In2Ga2SnO8 in C2/m, neutral vacant oxygen site (next to 1 In and 2 Sn), 39-atom cell, from the pure elements by GGA-PBEsol → formation energy E_f 3.62 eV
Rb2Pt4SeS5 in Cm by GGA-PBEsol (remark: doubtful: two programs disagree under PBEsol) → hole effective mass m_h* harmonically averaged over directions 2.044 m_e
Al8AsP3Sb4 in C2 by rSCAN → hole effective mass m_h* harmonically averaged over directions 0.309 m_e
Ag3Cu7 in P4/mmm, (1 0 1) face, 11.2 Å film by r²SCAN → mean nearest-neighbor separation 2.524 Å, height difference between the highest and lowest nuclei in the film 10.38 Å, minimum nearest-neighbour distance 2.392 Å
InGa3N2As2 in Cm, (0 1 0) face, 5.4 Å film by r²SCAN → specific surface energy 0.23 J/m²
WAlC2 in P3m1, boron atom occupying a carbon lattice site (next to 1 Al and 3 W), 1 in 18 by rMS-RPBEl (remark: doubtful: it includes the strain energy of another functional's geometry) → substitution energy E_sub 0.50 eV
chalcopyrite CdSnP2 by LAK → computed largest spacing between adjacent energy levels near the Fermi level 1.274 eV, computed energy gap between occupied and unoccupied states 1.274 eV; vs observed: band gap = 1.17 eV (chalcopyrite)
TiPd2 in I4/mmm, indium atom occupying a titanium lattice site, 1 in 9 by LDA (VWN) → D(E) averaged from about 0.4 eV below to about 0.4 eV above E_F 0.645 states/eV per atom
FrZnAs in P-6m2, (11-20) face, 4.2 Å film by r2SCAN+SOC (remark: doubtful: it includes the strain energy of another functional's geometry) → specific surface energy 0.28 J/m²
TiSnPtSe6 in P312, 2D sheet, 1 layer by r2SCAN+rVV10 → mean nearest-neighbor separation 2.546 Å, geometric thickness (center to center of the outermost atoms) 2.983 Å, cell parameter a 6.378 Å
TaRu2Ge in I4/mmm, (100) surface, 10.3 Å film by PET-OMAD-S (machine-learned potential) → specific surface energy 2.22 J/m²
Mn3Au4 in I4/mmm by PET-OMat-S (machine-learned potential) (remark: not the ground state) → Hill shear modulus 23.92 GPa, Young's modulus (Voigt–Reuss–Hill average) 66.46 GPa, elastic constant C11 97.89 GPa, elastic constant C12 96.79 GPa, elastic constant C13 92.44 GPa, elastic constant C33 168.8 GPa
BaMgPtGe2 in I-4m2, (1 0 0) face, 8.8 Å film by r2SCAN+SOC → E_vac − E_F 3.25 eV
Ni2In5Au3Ag2 in Imm2 by GGA-PBEsol (remark: doubtful: the cell and its end members may not have kept one structure) → ΔH_mix relative to NiAu4Ag (P4/mmm) and NiIn4Ag (P4/mmm) -70.15 meV/atom
Ba2ZrTiO6 in P4mm, neutral vacant barium site, 30-atom cell, from the pure elements by MACE-MPA-0 (machine-learned potential) → formation energy E_f 8.09 eV
rhombohedral LaAlO3, tantalum atom occupying an aluminum lattice site, 1 in 8 by PBEsol+SOC → total spin moment per cell 1.944 μB, magnitude of the largest atomic orbital magnetic moment 0.356 μB
Ti6Ni2N in C2/m, (1 0 0) face, 15.1 Å film by GGA-PBEsol → E_vac − E_F 4.62 eV
Pd4Au7 in P-1 by EAM (force field) → volume 16.1 Å3/atom
VSnS3Te in P3m1, neutral vacant vanadium site, 24-atom cell by r2SCAN+D3(BJ) (remark: doubtful: the cell, or its vacuum, may be too small for this result) → greatest distance moved by any host atom 0.320 Å
VCo3 in R-3m, (0001) face, 19.9 Å film by r2SCAN+rVV10 (remark: doubtful) → magnetic moment 0.52 μB/atom
LiBiF4 in I41/a, (001) surface, 11.2 Å film by MACE-MPA-0 (machine-learned potential) → specific surface energy 0.47 J/m²
In2Te in P-3m1 by r2SCAN+SOC (remark: doubtful) → D(E) averaged from about 0.4 eV below to about 0.4 eV above E_F 0.272 states/eV per atom
Ba6Pt2Au in P-31m, (10-10) face, 20.5 Å film by r2SCAN+rVV10+SOC (remark: doubtful: it includes the strain energy of another functional's geometry) → specific surface energy 0.63 J/m²
D022 TaAl3, vanadium atom occupying a tantalum lattice site, 1 in 9 by optB88-vdW → D(E) averaged from about 0.4 eV below to about 0.4 eV above E_F 0.195 states/eV per atom
Sc5AgSe8 in F-43m by HSE → formation energy -1.74 eV atom⁻¹
Ga3Al3N4P2 in P3m1, arsenic atom occupying a nitrogen lattice site (site 3 of 4), 1 in 12 by GGA-PBEsol → D(E) averaged from about 0.4 eV below to about 0.4 eV above E_F 0.050 states/eV per atom
Ti4In in Immm, (0 1 0) face, 5.8 Å film by DFT-LDA → E_vac − E_F 3.39 eV
CoRuP2 in P2_1/m, (0 0 1) face, 17.3 Å film by GGA-PBEsol → D(E) averaged from about 0.2 eV below to about 0.2 eV above E_F 0.507 states/eV per atom
Mg9GaSn2 in P4/mmm, Al substituting for Sn, 1 in 8 by GGA-PBEsol → D(E) averaged from about 0.4 eV below to about 0.4 eV above E_F 0.387 states/eV per atom
LiSb3O4Cl2 in Amm2, (110) surface, 5.6 Å film by HSE (remark: doubtful: the cell's symmetry or starting geometry may have kept it from a lower structure) → computed E_g (direct) 3.145 eV
tetragonal FeSi2, niobium atom occupying a silicon lattice site, 1 in 16 by r²SCAN → substitution energy E_sub 1.33 eV
Pt3TeSe3S2 in Cm by LAK (remark: doubtful: it includes the strain energy of another functional's geometry) → formation energy -0.40 eV atom⁻¹